Calculated properties

reaction Ru(PhEt)(chd)* → Ru(chd)* + PhEt* on Ru(10-15) precovered with 1.2 PhEt per nm², 1.69 nm² cell, PhEt: ethylbenzene, chd: 1,3-cyclohexadiene by RPBE//rev-vdW-DF2 (remark: the saddle has no imaginary mode on a rigid slab) → saddle-point energy with respect to the gaseous reactant -1.43 eV
H2O2* → OOH* + H* on Mo(110) precovered with 8.9 Cl/nm², in-plane cell area 1.12 nm² by RPBE//rev-vdW-DF2 (remark: only an estimate, as no saddle converged; a reactant or product has no intact minimum) → saddle-point energy with respect to the gaseous reactant 1.78 eV
reaction Si2Cl6* → 2 SiCl3* on Si-terminated tetragonal MoSi2(112) precovered with 3.2 PF3 per nm², in-plane cell area 1.24 nm² by rev-vdW-DF2 (remark: this method missed its lab check on clean surfaces' barriers; a lower path may have been missed; only an estimate, as no saddle converged) → saddle-point energy with respect to the gaseous reactant -0.08 eV
the reaction HI* → H* + I* on Ni/Si-terminated NiSi(111) precovered with 6.0 I per nm², 1.16 nm² cell by optB88-vdW//rev-vdW-DF2 (remark: the same calculation in rev-vdW-DF2 missed its lab check on clean surfaces' barriers) → saddle-point energy with respect to the gaseous reactant 0.47 eV